rock-salt ThN, chlorine-for-nitrogen substitution, 1 out of 16 | DFT-PBEsol | electronic DOS in a window of about ±0.4 eV centered on the Fermi energy: 0.424 states/eV per atom
Al2InGaSe4 (space group I222) | DFT-PBEsol | electronic DOS in a window of about ±0.4 eV centered on the Fermi energy: 0.074 states/eV per atom
ZnSiCS (space group R3m), arsenic-for-carbon substitution, 1 out of 7 | DFT-PBE | electronic DOS in a window of about ±0.4 eV centered on the Fermi energy: 0.240 states/eV per atom
Ge-I | rev-vdW-DF2 | electronic DOS in a window of about ±0.4 eV centered on the Fermi energy: 0.055 states/eV per atom
MgCu2ZnO4 (space group Pmmm) | DFT (LDA) | electronic DOS in a window of about ±0.4 eV centered on the Fermi energy: 0.333 states/eV per atom
ordered Hf0.5Ti0.5Te2 (space group P-3m1) | PBE+D3(BJ) | electronic DOS in a window of about ±0.4 eV centered on the Fermi energy: 0.393 states/eV per atom
Nb2TaCN2 (space group I4mm), S substituting for N (next to 2 Nb and 4 Ta), 1 in 10 | optB88-vdW | electronic DOS in a window of about ±0.4 eV centered on the Fermi energy: 0.380 states/eV per atom
TaNbMo2Al12 (space group Pmmm), neutral aluminum vacancy (site 3 of 6), calculated in a cell of 32 atoms | DFT-r2SCAN | electronic DOS in a window of about ±0.4 eV centered on the Fermi energy: 0.243 states/eV per atom
BaGa2 (space group P4/nmm), tin-for-gallium substitution (site 2 of 2), 1 out of 16 | DFT-PBEsol | electronic DOS in a window of about ±0.4 eV centered on the Fermi energy: 0.323 states/eV per atom
NbSSe (space group P-6m2) | GFN1-xTB (tight binding) | electronic DOS in a window of about ±0.4 eV centered on the Fermi energy: 1.044 states/eV per atom
TaWCo6 (space group P-6m2), Ni substituting for Co (site 2 of 2), under +0.75% of biaxial strain in the (0001) plane, 16.7% Ni | DFT (LDA) | electronic DOS in a window of about ±0.4 eV centered on the Fermi energy: 0.849 states/eV per atom
A15 Nb3Pt, iron-for-platinum substitution, Fe doping level: 25% | DFT-PBEsol | electronic DOS in a window of about ±0.4 eV centered on the Fermi energy: 0.934 states/eV per atom | electron spin polarization in an energy window around E_F: 5.80 % | total magnetic moment per cell: 0.600 μB | maximum local spin moment: 0.981 μB
La2NP (space group R-3m), oxygen-for-nitrogen substitution, +1% biaxial strain in the (0001) plane (cubic {111}), 1 in 7 substituted | DFT-PBE | electronic DOS in a window of about ±0.4 eV centered on the Fermi energy: 0.138 states/eV per atom
Ca3VCAs2 (space group P-6m2), tantalum-for-vanadium substitution, 1 out of 4 | DFT-r2SCAN | electronic DOS in a window of about ±0.4 eV centered on the Fermi energy: 0.529 states/eV per atom | electron spin polarization in an energy window around E_F: 26.64 % | total magnetic moment per cell: 8.659 μB | maximum local spin moment: 2.122 μB
A15 Ti3Ir, cadmium-for-iridium substitution, Cd doping level: 12.5% | DFT-PBE | electronic DOS in a window of about ±0.4 eV centered on the Fermi energy: 1.301 states/eV per atom
MoRe3S4Te4 (space group R3m) | DFT-PBE (remark: doubtful) | electronic DOS in a window of about ±0.4 eV centered on the Fermi energy: 0.258 states/eV per atom